DFT results

With r2SCAN meta-GGA, we obtain for CuGeAsS(10-11) surface (R3m) (top layer a half layer of S, then Cu and, on the other side, top layer a half layer of S, then Ge) an averaged surface energy E_surf of 0.81 J m⁻² and a mean direction-averaged surface stress (tensile positive) of 1.2 N/m.

Calculations on the (101) surface of ThAu2Si2 (I4/mmm) (ending in Au over Si and, on the other side, ending in Th over Au) with r2SCAN meta-GGA yield an averaged surface energy E_surf of 1.20 J m⁻² and a mean direction-averaged surface stress (tensile positive) of 1.5 N/m.

With r2SCAN meta-GGA, we obtain for the (101) surface of InGaN2 (I-42d) (ending in half a plane of N over In) an averaged surface energy E_surf of 2.30 J m⁻², an energy of filled surface states above the top of the valence band of 0.46 eV and a mean direction-averaged surface stress (tensile positive) of 0.8 N/m.

With r2SCAN meta-GGA, we obtain for Nd10Au3As8O10(001) surface (I4/m) (top layer 4 Nd, then 10 O and, on the other side, top layer Nd, then Au3As8) an averaged surface energy E_surf of 1.25 J m⁻² and a mean direction-averaged surface stress (tensile positive) of 0.6 N/m.

Calculations on ordered In0.75Al0.25N(001) surface (Cm) (top layer In, then N and N and, on the other side, top layer In, then N) with r2SCAN meta-GGA yield an averaged surface energy E_surf of 2.14 J m⁻² and a mean direction-averaged surface stress (tensile positive) of 1.1 N/m.

With r2SCAN meta-GGA, we obtain for cubic double perovskite SFMO(100) surface (top layer Sr2O2, then FeMoO4 and, on the other side, top layer FeMoO4, then Sr2O2) an averaged surface energy E_surf of 1.21 J m⁻² and a mean direction-averaged surface stress (tensile positive) of 2.0 N/m.

With r2SCAN+rVV10, we obtain for the (101) surface of Cu2ZnGaTe4 (I-42m) (ending in Zn over Te and, on the other side, ending in Te over Cu, Te and Ga) an averaged surface energy E_surf of 0.65 J m⁻² and a mean direction-averaged surface stress (tensile positive) of 0.3 N/m.

With r2SCAN meta-GGA, we obtain for the (101) surface of Ba4Zr3TiO12 (P4/mmm) (ending in O (out of ZrO2) over Ba (out of BaO), O (out of TiO2), Ba (out of BaO) and ZrO2 and, on the other side, ending in O (out of BaO) over TiO (out of TiO2), O (out of BaO), ZrO (out of ZrO2) and BaO) an averaged surface energy E_surf of 1.27 J m⁻², an energy of filled surface states above the top of the valence band of 0.90 eV and a mean direction-averaged surface stress (tensile positive) of 1.2 N/m.

With r2SCAN+rVV10, we obtain for the (110) surface of Ag3CuIn4Te8 (P-4) (ending in AgCuIn2Te4 over Te and, on the other side, ending in Te over Ag2In2Te2) an averaged surface energy E_surf of 0.40 J m⁻² and a mean direction-averaged surface stress (tensile positive) of 0.5 N/m.

With r2SCAN meta-GGA, we obtain for the (100) surface of Ni2TaAl (Fm-3m) (ending in TaAl over 2 Ni and, on the other side, ending in 2 Ni over TaAl) an averaged surface energy E_surf of 2.77 J m⁻² and a mean direction-averaged surface stress (tensile positive) of 3.4 N/m.

Calculations on cubic perovskite EuPdH3(100) surface (top layer PdH2, then EuH and, on the other side, top layer EuH, then PdH2) with r2SCAN meta-GGA yield an averaged surface energy E_surf of 1.10 J m⁻² and a mean direction-averaged surface stress (tensile positive) of 1.3 N/m.

Calculations on the (101) surface of SrPd2GaAl (P4/nmm) (ending in 2 Sr over PdGa and, on the other side, ending in PdGa over PdAl) with r2SCAN meta-GGA yield an averaged surface energy E_surf of 1.10 J m⁻² and a mean direction-averaged surface stress (tensile positive) of 0.6 N/m.

With r2SCAN meta-GGA, we obtain for Ca4Ag3Bi(10-11) surface (R-3m) (top layer Ag, then Ca and, on the other side, top layer Ca, then Ag) an averaged surface energy E_surf of 0.77 J m⁻² and a mean direction-averaged surface stress (tensile positive) of 0.3 N/m.

Calculations on the (110) surface of U2Co2Al (P4/mbm) (ending in half a plane of Co over U and, on the other side, ending in half a plane of Co over U2Co2) with r2SCAN meta-GGA yield an averaged surface energy E_surf of 1.70 J m⁻² and a mean direction-averaged surface stress (tensile positive) of 1.4 N/m.

With r2SCAN+rVV10, we obtain for TaWTe4(100) surface (Cm) (top layer Te, then Te and W and, on the other side, top layer Te, then Te and Ta) an averaged surface energy E_surf of 0.21 J m⁻², a work of cleavage of 26.8 meV Å⁻² and a mean direction-averaged surface stress (tensile positive) of 0.7 N/m.

Calculations on ordered Ta0.5Nb0.5SiAs(100) surface (P4mm) (top layer NbSiAs, then TaSiAs and, on the other side, top layer TaSiAs, then NbSiAs) with r2SCAN meta-GGA yield an averaged surface energy E_surf of 1.99 J m⁻² and a mean direction-averaged surface stress (tensile positive) of 0.9 N/m.

Calculations on La4Pt2Bi(001) surface (Cmcm) (top layer La, then Pt and, on the other side, top layer LaBi, then La) with r2SCAN meta-GGA yield an averaged surface energy E_surf of 0.74 J m⁻² and a mean direction-averaged surface stress (tensile positive) of 0.2 N/m.

Calculations on Ti5NbBi2(100) surface (P-4m2) (top layer Ti, then TiNbBi and, on the other side, top layer Ti2Bi, then Ti) with r2SCAN meta-GGA yield an averaged surface energy E_surf of 1.52 J m⁻² and a mean direction-averaged surface stress (tensile positive) of 1.3 N/m.

With r2SCAN meta-GGA, we obtain for V5W3(100) surface (Cmmm) (top layer 4 V, then VW3 and, on the other side, top layer VW3, then 4 V) an averaged surface energy E_surf of 3.03 J m⁻² and a mean direction-averaged surface stress (tensile positive) of 3.5 N/m.

With r2SCAN meta-GGA, we obtain for the (0001) surface of SrAg2Al3 (P6/mmm) (ending in SrAg2 over 3 Al and, on the other side, ending in 3 Al over SrAg2) an averaged surface energy E_surf of 1.24 J m⁻² and a mean direction-averaged surface stress (tensile positive) of 1.4 N/m.

Calculations on SrZnSi(10-11) surface (P6_3/mmc) (top layer Sr, then Zn and, on the other side, top layer Zn, then Si) with r2SCAN meta-GGA yield an averaged surface energy E_surf of 1.03 J m⁻² and a mean direction-averaged surface stress (tensile positive) of 0.2 N/m.

Calculations on Y3Ni2Ge3(001) surface (Cmcm) (top layer YGe, then Y and, on the other side, top layer Y, then Ni) with r2SCAN meta-GGA yield an averaged surface energy E_surf of 1.23 J m⁻² and a mean direction-averaged surface stress (tensile positive) of 1.2 N/m.

Calculations on the (110) surface of AgGaTeS (I212121) (ending in AgGaTe2 over S and, on the other side, ending in S over AgGa) with r2SCAN+rVV10 yield an averaged surface energy E_surf of 0.45 J m⁻² and a mean direction-averaged surface stress (tensile positive) of 0.6 N/m.

Calculations on Ce3TiSb5(10-11) surface (P6_3/mcm) (top layer CeSb, then Sb and, on the other side, top layer Sb, then Ce) with r2SCAN+rVV10 yield an averaged surface energy E_surf of 1.07 J m⁻² and a mean direction-averaged surface stress (tensile positive) of 0.6 N/m.